Simulation summary

K2ZnO2 [Ibam], start: r²SCAN | G0W0 from r2SCAN | least direct gap by G0W0 from r2SCAN 4.43 eV | excess of the least direct gap over the band gap by G0W0 from r2SCAN 0.00 eV